Calculated properties

## LaP2Pt2Sr [P63/mmc], neutral interstitial O, 36-atom cell, from the pure elements
r2SCAN+D3(BJ) results
E_form: -2.98 eV

## Cd2Li2PSb [R3m], neutral Li-on-Cd antisite (next to 6 Li, 3 P and 1 Sb), 24-atom cell, from the pure elements
MS1 results
remark: doubtful: it includes the strain energy of another functional's geometry
E_form: -0.83 eV

## NbSn2S6 [R-3], neutral Sn interstitial, 36-atom cell, from the pure elements
r2SCAN meta-GGA results
remark: doubtful: it includes the strain energy of another functional's geometry
E_form: -0.14 eV

## AgSeTeY [Cmm2], neutral vacant Y site (next to 4 Se and 2 Te), 32-atom cell, from the pure elements
r2SCAN+D3(BJ)-ATM results
E_form: 7.07 eV

## In5GaSb6 [P1], neutral Ga-on-Sb antisite (site 1 of 3), 36-atom cell, from the pure elements
r2SCAN+SOC results
remark: doubtful: it includes the strain energy of another functional's geometry
E_form: 1.35 eV

## BaRh6Ge4 [P-6m2], neutral Ba-on-Rh antisite (5-fold site), 33-atom cell, from the pure elements
DFT (PBEsol) results
E_form: 4.33 eV

## Br4I2K2Te [C2/m], neutral vacant I site, 36-atom cell, from the pure elements
SOGGA results
remark: doubtful: it includes the strain energy of another functional's geometry
E_form: 1.36 eV

## CoNi3Si4 [R3], neutral Ni-on-Si antisite (next to 2 Co, 5 Ni and 6 Si), 32-atom cell, from the pure elements
MACE-MPA-0 (machine-learned potential) results
E_form: -0.16 eV

## BaSrAgSb [F-43m], neutral Ba vacancy, 32-atom cell, from the pure elements
DFT (PBEsol) results
remark: doubtful
E_form: 2.60 eV

## Zr2TiPdNi3As4 [P1], neutral H interstitial, 33-atom cell, from the pure elements
vdW-DF3-opt2 results
remark: doubtful: it includes the strain energy of another functional's geometry
E_form: 0.54 eV

## As3In8PSb4 [Pm], neutral vacant In site (site 5 of 8), 32-atom cell, from the pure elements
DFT-LDA results
remark: doubtful: it includes the strain energy of another functional's geometry
E_form: 2.80 eV

## Ga8Se5Te3 [Cm], neutral vacant Se site (site 3 of 5), 32-atom cell, from the pure elements
rVV10 results
E_form: 2.76 eV

## CdMgSe3Zn [P3m1], neutral vacant Zn site, 54-atom cell, from the pure elements
PET-OMat-S (machine-learned potential) results
E_form: 2.58 eV

## Sc8CS4 [R-3m], neutral S vacancy (site 2 of 2), 26-atom cell, from the pure elements
BEEF-vdW results
remark: doubtful: it includes the strain energy of another functional's geometry
E_form: 4.45 eV

## Lu2Si2O7 [P41212], neutral O vacancy (site 4 of 4), 44-atom cell, from the pure elements
DFT (PBEsol) results
E_form: 5.69 eV

## CaCu4In [F-43m], neutral In vacancy, 24-atom cell, from the pure elements
DFT (PBEsol) results
E_form: 1.80 eV